Simulation summary

formula; case; functional; remark; per-cell infrared absorption intensity for light polarized normal to the surface [km/mol]
hydroxylated α-cristobalite SiO2(101) (single silanols, 4.9 OH/nm²); "band of the torsion of OH bonded to Si (mixed with the bend of OH bonded to Si; the higher in wavenumber of 2 such; one mode per cell) at the reacting site after the step Hf-O-H* + SiH(NMe2)3 → Hf-O-SiH(NMe2)2* + HNMe2 (earlier: HfCl4 binds at O-H and loses Cl as HCl, then H2O replaces the grafted group's Cl with OH, releasing HCl (three times)), 1.6 nm² surface cell"; DFT (PBEsol); "not checked against measurements; the product may have lower forms"; 79